Simulation summary

formula & symmetry & system & functional & remark & highest phonon wavenumber at q = 0 (without LO–TO splitting) [1/cm] \\
\hline
CuAu-ordered InGaSb$_2$ & P$\bar{4}$m2, no. 115 & - & CHGNet 0.3.0 (machine-learned potential) & without LO-TO splitting & 135 \\
δ-TiN & - & +2% biaxial strain in the (001) plane & DFT (LDA) & without LO-TO splitting & 573 \\
K$_2$TaBiO$_6$ & P4/mmm, no. 123 & - & PET-MAD-S 1.6 (machine-learned potential) & without LO-TO splitting & 762 \\
Al$_5$P$_2$As$_3$ & I$\bar{4}$m2, no. 119 & -1% uniaxial strain along [100] & DFT-PBEsol & without LO-TO splitting & 448 \\